monoclinic Ga<sub>2</sub>O<sub>3</sub>, Sr-for-Ga substitution (Sr<sub>Ga</sub>), on the Ga site with 6 O neighbours at a mean 2.00 Å, net spin 2 μB at charge +1 and 1 μB at charge 0, in a metastable form at charge 0 by DFT (r2SCAN) (remark: the same atoms are lower as another defect; one charge would lose its carrier to a band; such values missed their lab check) => 1D effective phonon energy ħΩ, charge +1, +1/0 CCD 26 meV, Franck–Condon energy E<sub>FC</sub> in final charge state 0, from the ground-state geometry of initial charge state +1 0.74 eV, Huang–Rhys factor S for relaxation in charge state 0 from the geometry of charge state +1 17, 1D effective phonon energy ħΩ, charge 0, +1/0 CCD 34 meV, FWHM at 0 K of the luminescence from electron capture by a centre of charge +1 0.44 eV
m-HfO<sub>2</sub>, Lu–Lu complex (Lu<sub>Hf</sub>–Lu<sub>Hf</sub>), net spin 1 μB at charge -1 and 0 μB at charge -2, in a metastable form at charge -1 by HISS (remark: one charge is never the lowest (negative U); the pair isn't bound at some charges; such values missed their lab check) => 1D effective phonon energy ħΩ, charge -1, -1/-2 CCD 25 meV, Franck–Condon energy E<sub>FC</sub> in final charge state -2, from the ground-state geometry of initial charge state -1 1.48 eV, Huang–Rhys factor S for relaxation in charge state -2 from the geometry of charge state -1 47, 1D effective phonon energy ħΩ, charge -2, -1/-2 CCD 28 meV, FWHM at 0 K of the luminescence from electron capture by a centre of charge -1 0.55 eV
alpha-quartz SiO2 in P3221, Ge on Si's site next to a vacancy of O, net spin 1 μB at charge +1 and 0 μB at charge 0, in a metastable form at charge +1 by DFT (r2SCAN) (remark: one charge is never the lowest (negative U); such values missed their lab check) => 1D effective phonon energy ħΩ, charge +1, +1/0 CCD 23 meV, Franck–Condon energy E<sub>FC</sub> in final charge state 0, from the ground-state geometry of initial charge state +1 2.14 eV, Huang–Rhys factor S for relaxation in charge state 0 from the geometry of charge state +1 45, 1D effective phonon energy ħΩ, charge 0, +1/0 CCD 42 meV, FWHM at 0 K of the luminescence from electron capture by a centre of charge +1 0.74 eV
monoclinic InGaZnO<sub>4</sub> in P2/m, monoclinic, Al–F complex (Al<sub>Ga</sub>–F<sub>i</sub>), with its cations ordered, net spin 2 μB at charge +1 and 1 μB at charge 0 by hybrid DFT (HSE06) (remark: the same atoms are lower as another defect; such values missed their lab check) => 1D effective phonon energy ħΩ, charge +1, +1/0 CCD 23 meV, Franck–Condon energy E<sub>FC</sub> in final charge state 0, from the ground-state geometry of initial charge state +1 1.40 eV, Huang–Rhys factor S for relaxation in charge state 0 from the geometry of charge state +1 44, 1D effective phonon energy ħΩ, charge 0, +1/0 CCD 28 meV
tetragonal HfSiO<sub>4</sub> in I4<sub>1</sub>/amd, tetragonal, N-for-O substitution (N<sub>O</sub>), net spin 1 μB at charge +2 and 0 μB at charge +1, in a metastable form at charge +2 by DFT (r2SCAN) (remark: one charge is never the lowest (negative U); the same atoms are lower as another defect; the spin is unsure; such values missed their lab check) => 1D effective phonon energy ħΩ, charge +2, +2/+1 CCD 36 meV, Franck–Condon energy E<sub>FC</sub> in final charge state +1, from the ground-state geometry of initial charge state +2 1.32 eV, Huang–Rhys factor S for relaxation in charge state +1 from the geometry of charge state +2 28, 1D effective phonon energy ħΩ, charge +1, +2/+1 CCD 40 meV, FWHM at 0 K of the luminescence from electron capture by a centre of charge +2 0.62 eV
ordered Hf<sub>0.5</sub>Zr<sub>0.5</sub>O<sub>2</sub> in Pc, monoclinic, S-for-O substitution (S<sub>O</sub>), on the O site with 2 Hf + 2 Zr neighbours at a mean 2.19 Å, net spin 1 μB at charge +5 and 0 μB at charge +4, in a metastable form at charge +4 by DFT (r2SCAN) (remark: it has rearranged away from the named sites; one charge is never the lowest (negative U); an unsure charge correction; one vibration describes it poorly; a lower structure may be missing; such values missed their lab check) => 1D effective phonon energy ħΩ, charge +5, +5/+4 CCD 32 meV, Huang–Rhys factor S for relaxation in charge state +4 from the geometry of charge state +5 61, 1D effective phonon energy ħΩ, charge +4, +5/+4 CCD 32 meV, FWHM at 0 K of the luminescence from electron capture by a centre of charge +5 0.44 eV
rutile (TiO<sub>2</sub>), Cu-for-Ti substitution (Cu<sub>Ti</sub>), net spin 3 μB at charge 0 and 2 μB at charge -1 by hybrid DFT (HSE06) (remark: the same atoms are lower as another defect; depends on the cell's size; such values missed their lab check) => 1D effective phonon energy ħΩ, charge 0, 0/-1 CCD 29 meV, Franck–Condon energy E<sub>FC</sub> in final charge state -1, from the ground-state geometry of initial charge state 0 1.15 eV, Huang–Rhys factor S for relaxation in charge state -1 from the geometry of charge state 0 32, 1D effective phonon energy ħΩ, charge -1, 0/-1 CCD 30 meV, FWHM at 0 K of the luminescence from electron capture by a centre of charge 0 0.48 eV
zincblende ZnSe in F-43m, cubic, vacancy on the Zn sublattice (V<sub>Zn</sub>), net spin 1 μB at charge +1 and 0 μB at charge 0 by DD-r²SCAN (remark: the same atoms are lower as another defect; such values missed their lab check) => 1D effective phonon energy ħΩ, charge +1, +1/0 CCD 10 meV, Franck–Condon energy E<sub>FC</sub> in final charge state 0, from the ground-state geometry of initial charge state +1 0.38 eV, Huang–Rhys factor S for relaxation in charge state 0 from the geometry of charge state +1 26, 1D effective phonon energy ħΩ, charge 0, +1/0 CCD 13 meV, FWHM at 0 K of the luminescence from electron capture by a centre of charge +1 0.20 eV
wurtzite AlN in P6<sub>3</sub>mc, hexagonal, Mg–vacancy complex (Mg<sub>Al</sub>–V<sub>Al</sub>), net spin 2 μB at charge +2 and 1 μB at charge +1, in a metastable form at charge +1 by hybrid DFT (HSE06) (remark: the same atoms are lower as another defect; one charge is never the lowest (negative U); such values missed their lab check) => 1D effective phonon energy ħΩ, charge +2, +2/+1 CCD 60 meV, Franck–Condon energy E<sub>FC</sub> in final charge state +1, from the ground-state geometry of initial charge state +2 0.76 eV, Huang–Rhys factor S for relaxation in charge state +1 from the geometry of charge state +2 11, 1D effective phonon energy ħΩ, charge +1, +2/+1 CCD 62 meV, FWHM at 0 K of the luminescence from electron capture by a centre of charge +2 0.54 eV
zincblende GaP, Si-for-P substitution (Si<sub>P</sub>), net spin 1 μB at charge 0 and 0 μB at charge -1 by HISS (remark: such values missed their lab check) => 1D effective phonon energy ħΩ, charge 0, 0/-1 CCD 21 meV, Franck–Condon energy E<sub>FC</sub> in final charge state -1, from the ground-state geometry of initial charge state 0 0.30 eV, Huang–Rhys factor S for relaxation in charge state -1 from the geometry of charge state 0 9.7, 1D effective phonon energy ħΩ, charge -1, 0/-1 CCD 30 meV, FWHM at 0 K of the luminescence from electron capture by a centre of charge 0 0.24 eV
zinc-blende GaAs in F-43m, N on As's site next to interstitial H, net spin 1 μB at charge 0 and 0 μB at charge -1, in a metastable form at charge 0 by hybrid DFT (HSE06) (remark: one vibration describes it poorly; such values missed their lab check) => 1D effective phonon energy ħΩ, charge 0, 0/-1 CCD 15 meV, Huang–Rhys factor S for relaxation in charge state -1 from the geometry of charge state 0 37, 1D effective phonon energy ħΩ, charge -1, 0/-1 CCD 20 meV
α-GaN, B–Ca complex (B<sub>Ga</sub>–Ca<sub>Ga</sub>), net spin 2 μB at charge +1 and 1 μB at charge 0 by DD-r²SCAN (remark: the same atoms are lower as another defect; such values missed their lab check) => 1D effective phonon energy ħΩ, charge +1, +1/0 CCD 32 meV, Franck–Condon energy E<sub>FC</sub> in final charge state 0, from the ground-state geometry of initial charge state +1 0.68 eV, Huang–Rhys factor S for relaxation in charge state 0 from the geometry of charge state +1 17, 1D effective phonon energy ħΩ, charge 0, +1/0 CCD 35 meV, FWHM at 0 K of the luminescence from electron capture by a centre of charge +1 0.42 eV
monoclinic ZrO<sub>2</sub> in P2<sub>1</sub>/c, monoclinic, Pd-for-Zr substitution (Pd<sub>Zr</sub>), net spin 2 μB at charge +2 and 1 μB at charge +1, in a metastable form at charge +2 by HISS (remark: the same atoms are lower as another defect; such values missed their lab check) => 1D effective phonon energy ħΩ, charge +2, +2/+1 CCD 34 meV, Franck–Condon energy E<sub>FC</sub> in final charge state +1, from the ground-state geometry of initial charge state +2 1.43 eV, Huang–Rhys factor S for relaxation in charge state +1 from the geometry of charge state +2 34, 1D effective phonon energy ħΩ, charge +1, +2/+1 CCD 37 meV, FWHM at 0 K of the luminescence from electron capture by a centre of charge +2 0.59 eV
bixbyite In<sub>2</sub>O<sub>3</sub>, F–vacancy complex (F<sub>O</sub>–V<sub>In</sub>), on the In site with 6 O neighbours at a mean 2.19 Å, net spin 2 μB at charge +2 and 1 μB at charge +1 by DFT (r2SCAN) (remark: the same atoms are lower as another defect; one charge would lose its carrier to a band; such values missed their lab check) => 1D effective phonon energy ħΩ, charge +2, +2/+1 CCD 23 meV, Franck–Condon energy E<sub>FC</sub> in final charge state +1, from the ground-state geometry of initial charge state +2 0.68 eV, Huang–Rhys factor S for relaxation in charge state +1 from the geometry of charge state +2 18, 1D effective phonon energy ħΩ, charge +1, +2/+1 CCD 31 meV, FWHM at 0 K of the luminescence from electron capture by a centre of charge +2 0.43 eV
rutile GeO<sub>2</sub>, Sc-for-Ge substitution (Sc<sub>Ge</sub>), net spin 1 μB at charge 0 and 0 μB at charge -1 by hybrid DFT (HSE06) (remark: such values missed their lab check) => 1D effective phonon energy ħΩ, charge 0, 0/-1 CCD 37 meV, Franck–Condon energy E<sub>FC</sub> in final charge state -1, from the ground-state geometry of initial charge state 0 1.30 eV, Huang–Rhys factor S for relaxation in charge state -1 from the geometry of charge state 0 25, 1D effective phonon energy ħΩ, charge -1, 0/-1 CCD 46 meV, FWHM at 0 K of the luminescence from electron capture by a centre of charge 0 0.65 eV
sinoite (Si<sub>2</sub>N<sub>2</sub>O), N antisite on the O site (N<sub>O</sub>), net spin 2 μB at charge +1 and 1 μB at charge 0, in a metastable form at charge 0 by hybrid DFT (HSE06) (remark: such values missed their lab check) => 1D effective phonon energy ħΩ, charge +1, +1/0 CCD 44 meV, Franck–Condon energy E<sub>FC</sub> in final charge state 0, from the ground-state geometry of initial charge state +1 0.99 eV, Huang–Rhys factor S for relaxation in charge state 0 from the geometry of charge state +1 17, 1D effective phonon energy ħΩ, charge 0, +1/0 CCD 48 meV